AuZn (P21/m); PBEsol; DOS within ~0.2 eV of E_F: 0.255 states/eV per atom
CH8N4O4Te (P-1), ε_biax = +2% in the (100) plane; rVV10; electron band mass: 1.06 m₀
BeZnSe2 (Cm), [010] axis strained uniaxially by +1.6%; HSE06; calculated band gap E_g: 3.50 eV
Tl2LiMnH6 (P-3m1); r2SCAN+rVV10; average volume per atom: 12.4 A^3/atom